crystal; symmetry; case; functional; remark; result
the reaction H2O* → OH* + H* on Ir(111) precovered with 9.7 O per nm²; -; 1.03 nm² cell; rev-vdW-DF2; "the layer rearranges into a higher form than its reference, and a lower one may exist; the search may have missed a lower arrangement of the layer"; "r(O···H) of the scissile bond in the transition structure 1.57 Å; TS imaginary mode frequency with a frozen slab (absolute value) 494 1/cm; Q_ads^TS (Bader, net) -0.18 e; ZPE correction to the forward barrier -0.17 eV"
Al0.67Sc0.33N in the zinc blende structure with calcium occupying 4.17% of the cation sites and oxygen 4.17% of the anion sites; -; stress-free, one quasi-random Al30Sc16Ca2N46O2 cell; r2SCAN+rVV10; -; "effective coordination number of Al 4.0; mean bond length of aluminum atoms 1.912 Å; effective coordination number of Sc 4.0; mean bond length of scandium atoms 2.072 Å; effective coordination number of Ca 4.0; mean bond length of calcium atoms 2.232 Å"
cerium-doped Hf0.5Zr0.5O2 in the polar Pca2_1 phase, Ce on 6.25% of cation sites; -; (111) film at +3% biaxial strain, one quasi-random Hf15Zr15Ce2O64 cell, uniform polarization reversal through the tetragonal structure; DFT (PBEsol); "not checked against measurements; the tetragonal structure is no minimum here, so the path may pass by others"; "polarisation switching barrier 15.2 meV per formula unit; energy difference between the reversed and initial states at fixed dopant positions -8.8 meV per formula unit; c-axis spontaneous polarization, half the polarization change on switching 41.2 μC/cm²"
α-cristobalite SiO2(101) slab terminated by 4.9 single Si–OH groups per nm² of surface; -; "etch step (*O)3Ti(OH) + HF(g) → (*O)3TiF + H2O(g) (HF replacing OH; Ti in place of the reacting Si atom), 1.63 nm² cell"; HSE06-D3(BJ)//r2SCAN+rVV10; "not checked against measurements; a lower adsorbed state, with the proton already passed, may exist"; E_ads = E(surface + reactant) − E(surface) − E(reactant) -0.61 eV
wurtzite ZnO; -; Sb incorporated on the Zn sublattice; r2SCAN with HSE06 band edges + a hydrogenic model with r2SCAN's band mass; the host's gap may be too narrow; "(0/+) donor level above the valence band 2.51 eV; (0/+) donor level below the conduction band 0.03 eV"
amorphous HfO2 with 6.7 OH per nm²; -; "reaction O-H* + HfCp2Cl2 → O-Hf(C5H5)Cl2* + CpH (HfCp2Cl2 = dichlorobis(cyclopentadienyl)hafnium) at a full inhibitor layer of acetylacetone (enol) (bound by Hacac + OH* → C5H7O2* + H2O; 3.3 per nm²), less one molecule per cell,, 1.19 nm² cell, gas at 10 Pa"; transition-state theory on optB88-vdW//r2SCAN+rVV10; "not checked against measurements; from a constrained structure, not a true saddle; one patch of a glass that a learned potential made; with estimated vibrations"; decadic logarithm of the rate coefficient in s⁻¹ for reaction out of the adsorbed state at 250 °C -12.2
Si(100)-(2×1):H with one H per dimer atom; -; "etch step (*Si)SiH3 → *SiH + SiH2(g) (SiH2 leaving; once the site has reacted with 2 H2), 1.18 nm² cell"; rev-vdW-DF2//r2SCAN+rVV10; "r2SCAN+rVV10 missed its lab check on desorption; may include the relief of strain in an etched pit"; ΔEr (final state: separated products) 2.60 eV
N on O's site in amorphous In-Ga-Zn oxide (In:Ga:Zn = 2:2:1); -; at an O site originally bonded to Ga at 1.84 Å, Zn at 2.02 Å, In at 2.09 Å; hybrid DFT (HSE06); "a learned potential made the glass; not checked against measurements, and a related check on crystals missed; a single hole may be bound too weakly; one site in one model"; "(0/+) donor level below the conduction band 0.92 eV; (-/0) acceptor level below the conduction band 0.33 eV; (0/+) donor level above the valence band 1.54 eV; (-/0) acceptor level above the valence band 2.14 eV"
Ga substituting for Zn at the 180° domain wall on (11-20) in wurtzite ZnO; -; the armchair inversion boundary, charge +1, one defect per 116 Å² of wall, wall moving held flat; PBEsol on r2SCAN+rVV10 geometries; "not checked against measurements; uncorrected for its images' field, which can attract the wall"; "energy barrier for the DW to step through the point defect, easy direction of motion 0.960 eV; barrier to the wall stepping through the defect in the less favorable direction 0.961 eV; highest overall energy barrier for domain-wall motion past the defect in the easier direction 0.987 eV; overall migration barrier of the domain wall past the defect in the harder direction 0.990 eV"
alpha-Al2O3; R-3c; F on O's site next to Mg on Al's site, in its lowest form at each charge; HSEsol; not checked against measurements; "relaxation volume ΔV_rel of the 0 charge state 4.6 Å3; strain derivative of the formation energy in charge state 0 under tensile biaxial strain in the (001) plane -122 meV/%; strain sensitivity of the defect formation energy under [100] uniaxial tensile stress, signed minimum over orientations (q = 0) -65 meV/%; maximum ∂E_form/∂ε over orientations, uniaxial tension along [100] with lateral relaxation, charge state 0 -21 meV/%"
a-GaZnO (Ga:Zn = 1:1); -; "O atom (bonded to 3 Ga; 2.93 Å from the defect) at an O vacancy (charge +2; the missing O was bonded to 1 Ga and 3 Zn; nearest metals Ga at 2.1 Å, Zn at 2.2 Å, Zn at 2.2 Å, Zn at 2.2 Å and Ga at 3.0 Å)"; LAK on r2SCAN geometries; "such values missed their lab check; a learned potential made the glass; includes a lasting rearrangement of the glass"; electric quadrupole coupling constant C_Q of the O-17 nucleus 4.69 MHz
non-crystalline In–Ga–Zn oxide with [In]:[Ga]:[Zn] = 1:3:6; -; "In atom (bonded to 5 O; 3.33 Å from the defect) (the lower in shift of 2 such) at an O vacancy holding one H (charge -1; as H on metal; the missing O was bonded to 2 In, 1 Ga and 1 Zn; nearest metals In at 2.0 Å, Zn at 2.0 Å, Ga at 2.5 Å, In at 2.6 Å and Zn at 3.1 Å)"; DFT (r2SCAN); "not checked against measurements; a learned potential made the glass; the structure isn't a minimum in HSE06; metals trap two of the electrons, and in HSE06 such forms are almost never as stable as charge +1; includes a lasting rearrangement of the glass; without the cell's charged background, about 0.2 eV higher per unit of positive charge; with the core hole its sign may differ"; "In 1s binding energy shift in the initial-state approximation, relative to the In mean in the pristine film -0.36 eV; In 1s binding energy shift in the initial-state approximation, relative to the same atom without the defect -0.31 eV"
H-loss channel forming SiH2(NiPr2)⁻ in DEA to gaseous SiH3(NiPr2); -; -; CCSD(T)//ωB97X-D3(BJ); not checked against measurements; thermochemical threshold at 0 K 2.65 eV
CH2NH(ads) → CH2N(ads) + H(ads) on Si-terminated TaSi2(10-12); -; -; harmonic transition-state theory on RPBE//rev-vdW-DF2; the surface itself rearranges; "log10 of the forward rate constant in s⁻¹ at 200 °C 4.7; log10 of the forward rate constant in s⁻¹ at 300 °C 6.2; log10 of the forward rate constant in s⁻¹ at 400 °C 7.3; log10 of the reverse reaction rate per site in s⁻¹ at unit coverages and 300 °C 4.2; log10 of the reactive sticking probability at 300 °C -2.0"
gas-phase dissociative ionization e⁻ + MeCHO → HCO⁺ + CH3 + 2 e⁻; -; parent molecule: acetaldehyde; PBE0-D3(BJ)//ωB97X-D3(BJ); -; thermochemical threshold at 0 K 11.96 eV
addition reaction VOCl3 + CH3OH → V(CH3O)(OH)Cl3 in the gas phase; -; -; PW6B95-D3(BJ)//ωB97X-D3(BJ); not checked against measurements; activation enthalpy ΔH‡ at 298 K for the singlet pathway from isolated reactants 112.6 kJ/mol
Mo native oxide, modeled as a-MoO3 with 4.1 OH/nm²; -; reaction aniline → C6H7N(H)* (in which the surface's O-H bond parts, with what it took from the surface in brackets), 1.46 nm² cell, gas at 10 Pa; transition-state theory on optB88-vdW//r2SCAN+rVV10; "r2SCAN+rVV10 missed its lab check on sticking probabilities; an electron probably moves on adsorption; no saddle was found; one patch of a glass that a learned potential made; the adsorbed molecule is an ion"; log10 of the one-way (forward) rate per site in s⁻¹ at 250 °C, with no reverse reaction 4.4
wurtzite Al0.67Sc0.33N with 18.8% Be on the cation sublattice compensated by V_N on 6.25% of N sites; -; stress-free, one quasi-random Al23Sc16Be9N45 cell, single domain; hybrid DFT (HSE06); the same calculation in r2SCAN+rVV10 missed its lab check; "33 component of the piezoelectric strain tensor d 30.8 pm/V; 31 component of the piezoelectric strain tensor d -10.8 pm/V; 15 component of the piezoelectric strain tensor d -0.7 pm/V; effective piezoelectric coefficient d33,f of a clamped film along c 15.92 pm/V"
otherwise H-covered 4H-SiC(0001) with bilayer steps; -; "reaction C2H4(g) → C2H4* (addition to dangling bonds; one C atom bonds to the bare site) at a bare C atom at a step's edge, a neighbouring C bears H, 2.62 nm² cell"; rev-vdW-DF2//r2SCAN+rVV10; r2SCAN+rVV10 missed its lab check on barriers; "activation barrier from the adsorbed state 0.33 eV; transition state energy with respect to the isolated reactants 0.09 eV; reverse activation energy 0.50 eV; overall activation energy, largest rise from any state to a later one 0.33 eV"
amorphous InGaZnO4 with a low mass density of 5.53 g cm⁻³; -; "In atom (neighbours O at 2.10, 2.11, 2.14 and 2.15 Å; H at 1.86 Å; nearest metal Zn at 3.03 Å; 1.86 Å from the defect) at interstitial H (charge -1; as H on metal; nearest metals In at 1.9 Å, In at 2.3 Å, Ga at 3.2 Å, In at 3.2 Å and In at 3.3 Å)"; LAK on r2SCAN geometries; "such values missed their lab check, which had only other elements; a learned potential made the glass; usually not the lowest form at this charge"; "C_Q(¹¹⁵In) -108 MHz; EFG asymmetry parameter η 0.48"
clean Pt(111); -; ordered monolayer of the thiol C18H38S (R-SH → RS* + ½ H2, R = octadecyl), 3.75 molecules per nm², 1 per cell; rev-vdW-DF2; -; "n(gauche) for the tail bonds 0 per cell; average number of bonds anchoring the adsorbate to the surface 3 per molecule; mean d(S_mol–Pt_surf) 2.52 Å"
W2C; P-31m, no. 162; vacancy-mediated migration of Ru, on W's site, paired with a vacancy of W; DFT (r2SCAN); -; "Bader charge of Ru in the lowest-energy configuration 0.07 e; Ru magnetic moment in the lowest-energy configuration 0.0 μB; ΔV_rel (ground state) -5.2 Å3; shortest Ru-C distance in the lowest-energy state 2.05 Å"
β-Si3N4(0001) with 6.0 NH2 and 6.0 NH per nm²; -; "band of the twist of NH2 bonded to Hf and Si (mixed with the wag of NH2 bonded to Hf and Si; the higher in wavenumber of 2 such; one mode per cell) at the reacting site after the step N-HfCl3* + NH3 → N-HfCl2(NH2)* + HCl (earlier: HfCl4 binds at N-H and loses Cl as HCl), 1.5 nm² cell"; r2SCAN+rVV10; the product may have lower forms; weight of the assigned motion in the band 66 %
MeOH adsorbed on bare RuO2(110); -; coverage 0.85 per nm², intact; vdW-DF2; -; shortest O(adsorbate)-Ru(surface) bond length 2.23 Å